{"compound": "elementary step H2O* → OH* + H* over Ru(10-15) in the presence of 1.8 adsorbed PhEt molecules per nm²", "system": "1.69 nm² cell, PhEt: ethylbenzene", "method": "optB88-vdW//rev-vdW-DF2", "remark": "the same calculation in rev-vdW-DF2 missed its lab check on clean surfaces' barriers; the clean surface's cell may differ in width", "transition-state energy relative to that on the clean surface, both referenced to the gas phase [eV]": 0.33}
{"compound": "CH3CH2I* → CH2CH2I* + H* on Cp-precovered Rh(111) (1.9 Cp/nm²)", "system": "supercell area of 1.57 nm²", "method": "optB88-vdW//rev-vdW-DF2", "remark": "the same calculation in rev-vdW-DF2 missed its lab check on clean surfaces' barriers; only an estimate, as no saddle converged; the clean surface's cell may differ in width; further bonds break past the saddle", "transition-state energy relative to that on the clean surface, both referenced to the gas phase [eV]": 0.85}